Simulation summary

In-Ta co-doped m-HfO₂ (P21/c), 3.12 cat% In and 3.12 cat% Ta, stress-free, Hf₃₀InTaO₆₄ SQS supercell, one configuration by r²SCAN+rVV10 -> lattice angle β 99.2 deg, V/N_cation 34.22 Å^3
O-deficient, Sc-doped monoclinic ZrO₂ (P21/c), 12.5% of cation sites holding Sc and 3.12% of O sites empty for charge neutrality, stress-free, Zr₂₈Sc₄O₆₂ SQS supercell, one configuration by r²SCAN+rVV10 -> lattice angle β 99.3 deg, V/N_cation 35.01 Å^3
O-deficient, Mg-doped monoclinic HfO₂ (P21/c), 3.12% of cation sites holding Mg and 1.56% of O sites empty for charge neutrality, polar-phase (001) in-plane lattice, ε∥ = -3%, this phase in its lowest-energy epitaxial orientation, single quasirandom Hf₃₁MgO₆₃ supercell by r²SCAN+rVV10 -> lattice angle β 97.8 deg, V/N_cation 32.84 Å^3, in-plane film stress, averaged over the two in-plane directions (tensile > 0) -14.8 GPa
monoclinic Hf₀.₅Zr₀.₅O₂ (P21/c) alloyed with Sn at 6.25% of the metal sites, polar-phase (001) in-plane lattice, ε∥ = -2%, this phase in its lowest-energy epitaxial orientation, single quasirandom Hf₁₅Zr₁₅Sn₂O₆₄ supercell by r²SCAN+rVV10 -> lattice angle β 97.8 deg, V/N_cation 33.67 Å^3, in-plane film stress, averaged over the two in-plane directions (tensile > 0) -9.3 GPa
Y-Ta co-doped m-Hf₀.₅Zr₀.₅O₂ (P21/c), 6.25 cat% Y and 6.25 cat% Ta, polar-phase (001) in-plane lattice, ε∥ = -2%, this phase in its lowest-energy epitaxial orientation, single quasirandom Hf₁₄Zr₁₄Y₂Ta₂O₆₄ supercell by r²SCAN+rVV10 -> lattice angle β 97.9 deg, V/N_cation 33.80 Å^3, in-plane film stress, averaged over the two in-plane directions (tensile > 0) -9.8 GPa
monoclinic ZrO₂ (P21/c) alloyed with Si at 6.25% of the metal sites, polar-phase (001) in-plane lattice, ε∥ = -2%, this phase in its lowest-energy epitaxial orientation, single quasirandom Zr₃₀Si₂O₆₄ supercell by r²SCAN+rVV10 (remark: the monoclinic phase is strongly distorted) -> lattice angle β 100 deg, V/N_cation 34.44 Å^3, in-plane film stress, averaged over the two in-plane directions (tensile > 0) -5.5 GPa
O-deficient, La-doped monoclinic ZrO₂ (P21/c), 18.8% of cation sites holding La and 4.69% of O sites empty for charge neutrality, stress-free, Zr₂₆La₆O₆₁ SQS supercell, one configuration by r²SCAN+rVV10 -> lattice angle β 97.2 deg, V/N_cation 36.96 Å^3
monoclinic (P21/c) HfO2 with Al on 12.5% of the cation sites and compensating vacancies on 3.12% of the O sites, with the dopants filling adjacent cation planes in turn, normal to the polar phase's c axis, stress-free, Hf28Al4O62 cell by r²SCAN+rVV10 -> lattice angle β 99.7 deg, V/N_cation 33.74 Å^3
monoclinic (P21/c) ZrO2 with Ce on 12.5% of the cation sites, clamped to the polar phase's (001) plane at -2% biaxial strain, in its own lowest orientation, one quasi-random Zr28Ce4O64 cell by r²SCAN+rVV10 (remark: the monoclinic phase is strongly distorted) -> lattice angle β 98.2 deg, V/N_cation 35.16 Å^3, in-plane film stress, averaged over the two in-plane directions (tensile > 0) -6.7 GPa
Si-Sn co-doped m-HfO₂ (P21/c), 3.12 cat% Si and 3.12 cat% Sn, stress-free, Hf₃₀SiSnO₆₄ SQS supercell, one configuration by r²SCAN+rVV10 -> lattice angle β 99.1 deg, V/N_cation 34.21 Å^3
monoclinic (P21/c) ZrO2 with Gd on 6.25% of the cation sites, Si on 3.12% of the cation sites and compensating vacancies on 1.56% of the O sites, stress-free, one quasi-random Zr29Gd2SiO63 cell by r²SCAN+rVV10 -> lattice angle β 99.2 deg, V/N_cation 35.57 Å^3
Sc-doped monoclinic ZrO₂ (P21/c) with 6.25% of cation sites doped, charge-compensating O vacancies on 1.56% of O sites and uncompensated O vacancies on a further 3.12%, stress-free, Zr₃₀Sc₂O₆₁ SQS supercell, one configuration by r²SCAN+rVV10 -> lattice angle β 99.1 deg, V/N_cation 34.95 Å^3
W-doped m-HfO₂ (space group P21/c), 6.25% W and 3.12% charge-compensating vacancies on the cation sites, stress-free, Hf₂₉W₂O₆₄ SQS supercell, one configuration by r²SCAN+rVV10 -> lattice angle β 99.3 deg, V/N_cation 33.91 Å^3
m-HfO₂ (space group P21/c) with substitutional La at 6.25% and Al at 6.25% of cation sites plus charge-compensating vacancies at 3.12% of O sites, stress-free, Hf₂₈La₂Al₂O₆₂ SQS supercell, one configuration by r²SCAN+rVV10 -> lattice angle β 98.1 deg, V/N_cation 34.43 Å^3
Ga-V co-doped m-Hf₀.₅Zr₀.₅O₂ (P21/c), 9.38 cat% Ga and 9.38 cat% V, stress-free, Hf₁₃Zr₁₃Ga₃V₃O₆₄ SQS supercell, one configuration by r²SCAN+rVV10 -> lattice angle β 97.9 deg, V/N_cation 34.16 Å^3
In-Ta co-doped m-HfO₂ (P21/c), 6.25 cat% In and 6.25 cat% Ta, stress-free, Hf₂₈In₂Ta₂O₆₄ SQS supercell, one configuration by r²SCAN+rVV10 -> lattice angle β 99.1 deg, V/N_cation 34.21 Å^3
monoclinic (P21/c) Hf0.5Zr0.5O2 with P on 12.5% of the cation sites and compensating vacancies on 3.12% of the cation sites, stress-free, one quasi-random Zr14Hf13P4O64 cell by r²SCAN+rVV10 -> lattice angle β 97.1 deg, V/N_cation 34.31 Å^3
monoclinic (P21/c) ZrO2 with Y on 6.25% of the cation sites, Ge on 3.12% of the cation sites and compensating vacancies on 1.56% of the O sites, stress-free, one quasi-random Zr29Y2GeO63 cell by r²SCAN+rVV10 -> lattice angle β 99.4 deg, V/N_cation 35.40 Å^3
O-deficient, Al-doped monoclinic HfO₂ (P21/c), 12.5% of cation sites holding Al and 3.12% of O sites empty for charge neutrality, stress-free, Hf₂₈Al₄O₆₂ SQS supercell, one configuration by r²SCAN+rVV10 -> lattice angle β 98.7 deg, V/N_cation 33.21 Å^3
monoclinic HfO₂ (P21/c) alloyed with Zr at 50% of the metal sites, stress-free, Hf₁₆Zr₁₆O₆₄ SQS supercell, one configuration by r²SCAN+rVV10 -> lattice angle β 99.2 deg, V/N_cation 34.63 Å^3
monoclinic (P21/c) ZrO2 with Se on 6.25% of the anion sites, fully relaxed Zr₃₂O₆₀Se₄ supercell by r²SCAN+rVV10 -> lattice angle β 98.8 deg, V/N_cation 36.12 Å^3
m-ZrO₂ (space group P21/c) with substitutional La at 12.5% and Ge at 6.25% of cation sites plus charge-compensating vacancies at 3.12% of O sites, stress-free, Zr₂₆La₄Ge₂O₆₂ SQS supercell, one configuration by r²SCAN+rVV10 -> lattice angle β 98.5 deg, V/N_cation 35.87 Å^3
O-deficient, Lu-doped monoclinic ZrO₂ (P21/c), 12.5% of cation sites holding Lu and 3.12% of O sites empty for charge neutrality, stress-free, Zr₂₈Lu₄O₆₂ SQS supercell, one configuration by r²SCAN+rVV10 -> lattice angle β 99.0 deg, V/N_cation 35.41 Å^3
monoclinic (P21/c) ZrO2 with Sr on 3.12% of the cation sites and compensating vacancies on 1.56% of the O sites, clamped to the polar phase's (001) plane at -2% biaxial strain, in its own lowest orientation, one quasi-random Zr31SrO63 cell by r²SCAN+rVV10 -> lattice angle β 97.7 deg, V/N_cation 34.20 Å^3, in-plane film stress, averaged over the two in-plane directions (tensile > 0) -9.1 GPa